{"formula": "VCoPt14", "sg": "No. 123", "case": "neutral cobalt on the platinum site (site 1 of 5), 32-atom host supercell, chemical potentials taken from the elemental phases", "xc": "MACE-MPA-0 (machine-learned potential)", "formation energy [eV]": -0.05}
{"formula": "Co2NiSi3", "case": "(11-20) film, about 8 Å thick ({110} on the underlying cubic axes)", "xc": "DFT-LDA", "density of states within about 0.2 eV of the Fermi level [states/eV per atom]": 0.679}
{"formula": "Ta5Cu", "sg": "C2/m", "case": "(110) surface, 9.6 Å film", "xc": "HSE06 hybrid DFT", "remark": "doubtful: it includes the strain energy of another functional's geometry", "surface energy [J/m²]": 2.84}
{"formula": "RbKS", "sg": "No. 62", "case": "(100) surface, 12.2 Å thick", "xc": "DFT-LDA", "electron affinity [eV]": 0.53}